Calculated properties

| Compound | System | Functional | Remark | Result |
|---|---|---|---|---|
| oxidation of the Si-Si bond of SiH₂-Si by H₂O₂ with F⁻ in water, on an edge of a ten-atom silicon cage capped with H as on a (100) face (cluster model) | +3 explicit H2O, [preassociated etchant] = 1 M, stepwise oxidation | ωB97M-V/C-PCM//B3LYP-D4 | this method missed its lab check | ΔGRC relative to isolated reactants (T = 25 °C) 32.7 kJ/mol; Gibbs energy change at 25 °C on going from the separated reactants to transition state 1 (Si-O formation accompanied by 2 H transfers) 72.9 kJ/mol; free energy of the adduct intermediate relative to the isolated reactants at 25 °C 62.7 kJ/mol; Gibbs free energy change from the separate reactants to transition state 2 (Si–O bond formation, Si–Si and O–O bond rupture, H transfer) at 25 °C 93.4 kJ/mol; Gibbs energy ΔG of the post-reactive complex relative to the reactants at infinite separation (25 °C) -456.0 kJ/mol |
| the aqueous cleavage of the Ti-N bond of Ti(OOH)(OH)2-NHTi(OH)3 (a cluster model of titanium nitride in peroxide) by acid hydrolysis with H3O⁺ | 3 further explicit waters, etchant at 1 mol/L, hydrolysis | PBE0-D3(BJ)/SMD//B3LYP-D4 | this method missed its lab check; includes the metal's uptake of water; the metal may hold too few waters; forms with a further bridge, which can be much lower, were left out | ΔGRC relative to isolated reactants (T = 25 °C) -15.0 kJ/mol; ΔG‡ (Ti–N cleavage, 25 °C, vs. separated reactants) 6.7 kJ/mol; Gibbs energy ΔG of the post-reactive complex relative to the reactants at infinite separation (25 °C) -89.4 kJ/mol |
| aqueous Ga-N scission with HF as the etching species (Ga(NH₂)₂(NH₃)-NHGa(NH₂)₂(NH₃) cluster for GaN) | microsolvated by 3 extra waters, 1 mol/L etchant, metal binds the entering ligand first | ωB97M-V/SMD//B3LYP-D4 | this method missed its lab check; includes the metal's uptake of water; the metal may hold too few waters; forms with a further bridge, which can be much lower, were left out | ΔGRC relative to isolated reactants (T = 25 °C) -172.1 kJ/mol; ΔG of TS1 for Ga-F bond formation at 25 °C with respect to the separate reactants -129.1 kJ/mol; Gibbs energy with respect to the infinitely separated reactants of the intermediate with the bond intact and a new group other than water coordinated to the metal at 25 °C -150.4 kJ/mol; Gibbs energy of the Ga–N cleavage transition state (TS2) at 25 °C measured from the reactants at infinite separation -113.0 kJ/mol; Gibbs energy ΔG of the post-reactive complex relative to the reactants at infinite separation (25 °C) -162.1 kJ/mol |
| the aqueous cleavage of the Si-O bond of Si-OH at a bridgehead of the cage Si(OSiH2O)3SiH (a cluster model of SiO2) by water | 3 further explicit waters, in pure water, associative path | ωB97M-V/SMD//B3LYP-D4 | this method missed its lab check | ΔGRC relative to isolated reactants (T = 25 °C) 17.5 kJ/mol; relative free energy ΔG of the adduct IM1 at 25 °C (separated reactants taken as zero) 49.9 kJ/mol; ΔG of the second intermediate vs. separated reactants (adduct, 25 °C) 85.9 kJ/mol; Gibbs free energy of the third intermediate (adduct) relative to the separated reactants at 25 °C 47.2 kJ/mol; G(TS4) − G(separated reactants) for Si-O cleavage at 25 °C 48.6 kJ/mol; Gibbs energy ΔG of the post-reactive complex relative to the reactants at infinite separation (25 °C) 17.7 kJ/mol |
| aqueous reaction Si(NH₂)₂(OH)-NHSiH₃ + OH⁻ (Si–N scission, SiN_x cluster model) | 2 additional explicit H₂O, etchant at 1 mol L⁻¹, associative reaction path | LC-ωPBE-D3(BJ)/SMD//B3LYP-D4 | this method missed its lab check | ΔGRC relative to isolated reactants (T = 25 °C) -1.2 kJ/mol; G_rel of the Si–O bond-forming, H-transfer transition state TS1 (25 °C, zero at separated reactants) 64.2 kJ/mol; free energy of the adduct intermediate relative to the isolated reactants at 25 °C 22.1 kJ/mol; Gibbs free energy ΔG at 25 °C of the second transition state, involving cleavage of the Si–N bond and 2 hydrogen transfers, referenced to infinitely separated reactants 53.5 kJ/mol; Gibbs energy ΔG of the post-reactive complex relative to the reactants at infinite separation (25 °C) -25.1 kJ/mol |
| reaction Si(OH)₃-SiF₃ + H2O (Si-Si cleavage, aqueous, Si cluster model) | microsolvated by 3 additional waters, in pure water, associative channel | r²SCAN-D4/SMD//B3LYP-D4 | this method missed its lab check | ΔGRC relative to isolated reactants (T = 25 °C) -2.2 kJ/mol; ΔG of TS1 for Si-O bond formation at 25 °C with respect to the separate reactants 32.9 kJ/mol; relative free energy ΔG of the adduct IM1 at 25 °C (separated reactants taken as zero) 29.8 kJ/mol; free energy of the second transition state (Si–Si bond breaking with hydrogen transfer) with respect to the isolated reactants at 25 °C 58.4 kJ/mol; free energy of intermediate 2, with the bond cleaved and a new group on the centre, relative to the isolated reactants at 25 °C 19.1 kJ/mol; free energy of the H-transfer transition state TS3 relative to the isolated reactants at 25 °C 7.3 kJ/mol |
| aqueous reaction of the OH⁻ ion with B(OH)₂-OSi(OH)₃ (a model cluster for borosilicate glass) that breaks the B–O bond | no added explicit water, 1 mol L⁻¹ etchant, associative reaction path | PBE0-D3(BJ)/SMD//B3LYP-D4 | this method missed its lab check; with so few waters the separated reactants lie too high, so the etchant seems too reactive | ΔGRC relative to isolated reactants (T = 25 °C) -75.3 kJ/mol; G_rel of the B–O bond-forming, H-transfer transition state TS1 (25 °C, zero at separated reactants) -28.4 kJ/mol; free energy of the adduct intermediate relative to the isolated reactants at 25 °C -74.1 kJ/mol; Gibbs energy of the B–O cleavage transition state (TS2) at 25 °C measured from the reactants at infinite separation -18.9 kJ/mol; Gibbs energy ΔG of the post-reactive complex relative to the reactants at infinite separation (25 °C) -72.7 kJ/mol |
| SiF₃-H with its Si-H bond oxidized by H₂O₂ and F⁻ in aqueous solution | +3 explicit H2O, [preassociated etchant] = 1 M, stepwise oxidation | LC-ωPBE-D3(BJ)/SMD//B3LYP-D4 | this method missed its lab check | ΔGRC relative to isolated reactants (T = 25 °C) 21.3 kJ/mol; relative free energy ΔG of the adduct IM1 at 25 °C (separated reactants taken as zero) 3.5 kJ/mol; Gibbs free energy of TS2 (Si–O bond formation with H transfer) relative to the separated reactants at 25 °C 26.1 kJ/mol; ΔG of the second intermediate vs. separated reactants (adduct, 25 °C) 1.4 kJ/mol; ΔG(TS3, Si–O cleavage) vs. separated reactants at 25 °C 10.7 kJ/mol; Gibbs free energy of the third intermediate (adduct) relative to the separated reactants at 25 °C -2.9 kJ/mol |
| acidic Si–Ge hydrolysis (cluster: Si(GeH₃)₃-GeH₃, model for: SiGe, etchant: aq. H₃O⁺) | adduct-free direct pathway, 1 M etchant, 3 added explicit waters | ωB97M-V/C-PCM//B3LYP-D4 | this method missed its lab check; probably too high, as the hydronium must stay beside the bond | ΔGRC relative to isolated reactants (T = 25 °C) 53.9 kJ/mol; ΔG‡ relative to separated reactants (Si–O forming, Si–Ge breaking, 2 H transfers, 25 °C) 214.0 kJ/mol; Gibbs energy ΔG of the post-reactive complex relative to the reactants at infinite separation (25 °C) 27.7 kJ/mol |
| aqueous OH⁻-induced Ge–Ge bond cleavage in Ge(OGeH₃)₂(GeH₃)–GeH₃, a cluster model for germanium beneath its native oxide | 3 additional explicit H₂O, etchant at 1 mol L⁻¹, associative reaction path | LC-ωPBE-D3(BJ)/SMD//B3LYP-D4 | this method missed its lab check | ΔGRC relative to isolated reactants (T = 25 °C) 35.6 kJ/mol; ΔG of TS1 for Ge-O bond formation at 25 °C with respect to the separate reactants 41.1 kJ/mol; relative free energy ΔG of the adduct IM1 at 25 °C (separated reactants taken as zero) 33.2 kJ/mol; G_rel of the second TS (Ge–Ge bond rupture, 25 °C, zero at the isolated reactants) 72.3 kJ/mol; free energy of intermediate 2, with the bond cleaved and a new group on the centre, relative to the isolated reactants at 25 °C 65.9 kJ/mol; free energy of the H-transfer transition state TS3 relative to the isolated reactants at 25 °C 81.9 kJ/mol |
| splitting of the silicon model compound SiF₃-SiH₂SiH₃ at the Si-Si bond by HF in water | 3 additional explicit H₂O, etchant at 1 mol L⁻¹, associative reaction path | LC-ωPBE-D3(BJ)/SMD//B3LYP-D4 | this method missed its lab check | ΔGRC relative to isolated reactants (T = 25 °C) 22.3 kJ/mol; Gibbs energy change at 25 °C on going from the separated reactants to transition state 1 (Si-F formation accompanied by 2 H transfers) 25.3 kJ/mol; free energy of the adduct intermediate relative to the isolated reactants at 25 °C 3.1 kJ/mol; free energy of the second transition state (Si–Si bond breaking with hydrogen transfer) with respect to the isolated reactants at 25 °C 111.9 kJ/mol; Gibbs energy ΔG of the post-reactive complex relative to the reactants at infinite separation (25 °C) -90.4 kJ/mol |
| the aqueous cleavage of the In-O bond of In(OH)2(H2O)-OSi(OH)3 (a cluster model of a silicate of In) by F⁻ | 3 further explicit waters, etchant at 1 mol/L, a path on which the metal first binds the new group | r²SCAN-D4/SMD//B3LYP-D4 | this method missed its lab check; includes the metal's uptake of water; the metal may hold too few waters; forms with a further bridge, which can be much lower, were left out | ΔGRC relative to isolated reactants (T = 25 °C) -36.6 kJ/mol; ΔG of TS1 for In-F bond formation at 25 °C with respect to the separate reactants -23.4 kJ/mol; Gibbs energy ΔG at 25 °C of transition state 2 (2 hydrogen transfers) referenced to infinitely separated reactants -32.2 kJ/mol; ΔG(TS3, In–O cleavage) vs. separated reactants at 25 °C -22.3 kJ/mol |
| aqueous Sn-O scission with H₃PO₄ as the etching species (Sn(OH)-OSnOH cluster for SnO) | microsolvated by 3 extra waters, 1 mol/L etchant, metal binds the entering ligand first | r²SCAN-D4/SMD//B3LYP-D4 | this method missed its lab check; includes the metal's uptake of water; the metal may hold too few waters; forms with a further bridge, which can be much lower, were left out | ΔGRC relative to isolated reactants (T = 25 °C) -113.3 kJ/mol; ΔG of TS1 for Sn-O bond formation at 25 °C with respect to the separate reactants -103.2 kJ/mol; Gibbs energy with respect to the infinitely separated reactants of the intermediate with the bond intact and a new group other than water coordinated to the metal at 25 °C -128.5 kJ/mol; Gibbs energy ΔG of the post-reactive complex relative to the reactants at infinite separation (25 °C) -114.1 kJ/mol |
| aqueous oxidation of the Si-P bond of Si(OH)3-PH2 (a cluster model of phosphorus-doped silicon) by peracetic acid | 3 extra explicit H2O, [etchant] = 1 M, multistep oxidation pathway | ωB97M-V/C-PCM//B3LYP-D4 | this method missed its lab check | ΔGRC relative to isolated reactants (T = 25 °C) 24.7 kJ/mol; Gibbs energy of the first transition state relative to the separated reactants (P-O forms, O-O breaks and H transfer, 25 °C) 89.6 kJ/mol; Gibbs energy of the first intermediate relative to the separated reactants (with the bond whole after the oxidant has split, 25 °C) -312.0 kJ/mol; Gibbs free energy change ΔG on going from the separated reactants to the second TS (Si–O bond formation) at 25 °C -283.4 kJ/mol; Gibbs energy of the second intermediate relative to the separated reactants (adduct after the oxidant has split, 25 °C) -295.6 kJ/mol; Gibbs energy ΔG of the post-reactive complex relative to the reactants at infinite separation (25 °C) -409.7 kJ/mol |
| Hf-N scission by H₃PO₄ at an oxidized Hf nitride surface (aqueous, cluster model Hf(OH)₃-NHHf(OH)₃) | microsolvated by 3 extra waters, 1 mol/L etchant, metal binds the entering ligand first | r²SCAN-D4/SMD//B3LYP-D4 | this method missed its lab check; includes the metal's uptake of water; the metal may hold too few waters; forms with a further bridge, which can be much lower, were left out | ΔGRC relative to isolated reactants (T = 25 °C) -177.3 kJ/mol; ΔG of TS1 for Hf-O bond formation at 25 °C with respect to the separate reactants -162.1 kJ/mol; ΔG of the first intermediate (bond unbroken, new non-aqua ligand on the metal) vs. separated reactants at 25 °C -208.5 kJ/mol; Gibbs free energy change ΔG on going from the separated reactants to the second TS (Hf–O bond formation) at 25 °C -182.7 kJ/mol; ΔG(separated reactants → Int2) at 25 °C, with the bond still intact and a new ligand other than water on the metal -224.6 kJ/mol |
| the aqueous cleavage of the Ge-Ge bond of Ge(GeH3)(OH)2-GeH3 (a cluster model of germanium) by HF2⁻ | no further explicit waters, etchant at 1 mol/L, associative path | LC-ωPBE-D3(BJ)/SMD//B3LYP-D4 | this method missed its lab check; with so few waters the separated reactants lie too high, so the etchant seems too reactive | ΔGRC relative to isolated reactants (T = 25 °C) 9.7 kJ/mol; ΔG of TS1 for Ge-F bond formation at 25 °C with respect to the separate reactants 61.7 kJ/mol; relative free energy ΔG of the adduct IM1 at 25 °C (separated reactants taken as zero) 33.3 kJ/mol; free energy of intermediate 2, with the bond cleaved and a new group on the centre, relative to the isolated reactants at 25 °C 113.4 kJ/mol; Gibbs free energy of TS3 (2 H transfers) relative to the separated reactants at 25 °C 116.7 kJ/mol; Gibbs energy ΔG of the post-reactive complex relative to the reactants at infinite separation (25 °C) -11.1 kJ/mol |
| aqueous-phase Si–H bond scission in SiH₃-H by water (aided by H₃PO₄) | adduct-free direct pathway, 1 M etchant, 3 added explicit waters | PBE0-D3(BJ)/SMD//B3LYP-D4 | this method missed its lab check | ΔGRC relative to isolated reactants (T = 25 °C) 26.5 kJ/mol; Gibbs free energy of activation for Si–O bond formation, Si–H bond cleavage and 4 H transfers at 25 °C relative to the separated reactants 116.7 kJ/mol; Gibbs energy ΔG of the post-reactive complex relative to the reactants at infinite separation (25 °C) -27.8 kJ/mol |
| wet-etch cleavage of the B–N linkage in B(NH₂)₂–NHB(NH₂)₂ by HF₂⁻ in aqueous solution, a cluster model for boron nitride | 3 additional explicit H₂O, etchant at 1 mol L⁻¹, associative reaction path | ωB97M-V/SMD//B3LYP-D4 | this method missed its lab check | ΔGRC relative to isolated reactants (T = 25 °C) 33.6 kJ/mol; ΔG of TS1 for B-F bond formation at 25 °C with respect to the separate reactants 58.7 kJ/mol; relative free energy ΔG of the adduct IM1 at 25 °C (separated reactants taken as zero) 1.7 kJ/mol; ΔG of the second intermediate vs. separated reactants (adduct, 25 °C) 54.7 kJ/mol; Gibbs free energy of the third intermediate (adduct) relative to the separated reactants at 25 °C 29.7 kJ/mol; G(TS4) − G(separated reactants) for B-N cleavage at 25 °C 45.0 kJ/mol |
| aqueous Sc-N scission with HF as the etching species (ScF₂(H₂O)-NHSc(OH)₂(H₂O) cluster for ScN) | microsolvated by 3 extra waters, 1 mol/L etchant, metal binds the entering ligand first | ωB97M-V/C-PCM//B3LYP-D4 | this method missed its lab check; includes the metal's uptake of water; the metal may hold too few waters; forms with a further bridge, which can be much lower, were left out | ΔGRC relative to isolated reactants (T = 25 °C) -118.6 kJ/mol; ΔG of TS1 for Sc-F bond formation at 25 °C with respect to the separate reactants -100.3 kJ/mol; Gibbs energy with respect to the infinitely separated reactants of the intermediate with the bond intact and a new group other than water coordinated to the metal at 25 °C -163.2 kJ/mol; G_rel of transition state 2 (H transfer and Sc–N bond rupture, 25 °C, zero at the isolated reactants) -105.4 kJ/mol; Gibbs energy ΔG of the post-reactive complex relative to the reactants at infinite separation (25 °C) -218.5 kJ/mol |
| aqueous oxidation of the Si-H bond of SiH-H on an edge of a ten-atom cage cut from silicon and capped with H, as on a (100) face (a cluster model of silicon) by H2O2 with F⁻ | +3 explicit H2O, [preassociated etchant] = 1 M, stepwise oxidation | r²SCAN-D4/SMD//B3LYP-D4 | this method missed its lab check | ΔGRC relative to isolated reactants (T = 25 °C) 25.3 kJ/mol; Gibbs energy change at 25 °C on going from the separated reactants to transition state 1 (Si-O formation accompanied by 2 H transfers) 63.2 kJ/mol; free energy of the adduct intermediate relative to the isolated reactants at 25 °C 62.9 kJ/mol; second transition-state free energy at 25 °C for oxygen–hydrogen bond formation with hydrogen transfer and cleavage of the Si–H and O–O bonds, referenced to infinitely separated reactants 76.7 kJ/mol; Gibbs energy ΔG of the post-reactive complex relative to the reactants at infinite separation (25 °C) -400.0 kJ/mol |
| the aqueous cleavage of the Si-O bond of Si(NH2)3-OSiH3 (a cluster model of silicon oxynitride) by HO2⁻ (keeping its O-O bond) | 3 further explicit waters, etchant at 1 mol/L, associative path | ωB97M-V/SMD//B3LYP-D4 | this method missed its lab check | ΔGRC relative to isolated reactants (T = 25 °C) 16.8 kJ/mol; G_rel of the Si–O bond-forming, H-transfer transition state TS1 (25 °C, zero at separated reactants) 53.4 kJ/mol; relative free energy ΔG of the adduct IM1 at 25 °C (separated reactants taken as zero) 14.9 kJ/mol; Gibbs energy ΔG of transition state 2 (transfer of hydrogen) relative to the infinitely separated reactants at 25 °C 22.8 kJ/mol; ΔG of the second intermediate vs. separated reactants (adduct, 25 °C) -12.4 kJ/mol; Gibbs free energy of TS3 (Si-O bond formation) relative to the separated reactants at 25 °C 50.5 kJ/mol |
| silicon–carbon bond rupture by HF together with a second HF in water for the Si(OSiH₃)(OH)₂–CH₃ cluster representing a low-k organosilicate | 3 more waters included explicitly, 1 mol dm⁻³ etchant with its components already associated, proceeds associatively | r²SCAN-D4/SMD//B3LYP-D4 | this method missed its lab check | ΔGRC relative to isolated reactants (T = 25 °C) 17.5 kJ/mol; Gibbs energy change at 25 °C on going from the separated reactants to transition state 1 (Si-F formation accompanied by 2 H transfers) 67.9 kJ/mol; free energy of the adduct intermediate relative to the isolated reactants at 25 °C 48.2 kJ/mol; relative Gibbs energy of TS2 at 25 °C (Si-C cleavage and 2 H transfers, separated reactants = 0) 151.3 kJ/mol; Gibbs energy ΔG of the post-reactive complex relative to the reactants at infinite separation (25 °C) -91.5 kJ/mol |
| aqueous H₂O₂ oxidation of Si–H in Si(SiH₃)(OH)₂-H with F⁻ present, a cluster model of Si | +3 explicit H2O, [preassociated etchant] = 1 M, stepwise oxidation | ωB97M-V/C-PCM//B3LYP-D4 | this method missed its lab check | ΔGRC relative to isolated reactants (T = 25 °C) 3.4 kJ/mol; Gibbs energy change at 25 °C on going from the separated reactants to transition state 1 (Si-O formation accompanied by 2 H transfers) 90.7 kJ/mol; free energy of the adduct intermediate relative to the isolated reactants at 25 °C 34.8 kJ/mol; Gibbs energy ΔG of the post-reactive complex relative to the reactants at infinite separation (25 °C) -438.7 kJ/mol |
| the aqueous cleavage of the Si-O bond of Si(OH)2-O in the ring Si(OH)2O(SiH2O)4 (a cluster model of SiO2) by H3PO4 with H3O⁺ | 3 further explicit waters, etchant at 1 mol/L, its parts already together, associative path | PBE0-D3(BJ)/SMD//B3LYP-D4 | this method missed its lab check | ΔGRC relative to isolated reactants (T = 25 °C) 17.9 kJ/mol; ΔG of TS1 for Si-O bond formation at 25 °C with respect to the separate reactants 65.5 kJ/mol; relative free energy ΔG of the adduct IM1 at 25 °C (separated reactants taken as zero) 50.1 kJ/mol; Gibbs energy ΔG of transition state 2 (transfer of hydrogen) relative to the infinitely separated reactants at 25 °C 57.9 kJ/mol; ΔG of the second intermediate vs. separated reactants (adduct, 25 °C) 59.7 kJ/mol; Gibbs energy ΔG of the post-reactive complex relative to the reactants at infinite separation (25 °C) 26.4 kJ/mol |